Au4CaGe in No. 51 by r²SCAN => unscreened free-carrier plasma energy ħω_p 4.28 eV, minimum principal-axis bare plasma energy ħω_p,min 3.06 eV, lowest plasmon frequency 11.39 eV, negative of the ratio of the real to the imaginary part of the permittivity at 633 nm 0.15, solar absorptance of an opaque sample 37 %, visible transmittance T_vis at a film thickness of 10 nm 25 %
LiTl3Cl6 in P21/c by r²SCAN+rVV10 shifted to the HSE06 gap => refractive index along the b axis at 589 nm 2.12, n (λ = 589 nm, E at 24° to a) 2.12, principal index of refraction at λ = 589 nm with vibration direction 10° from c 2.13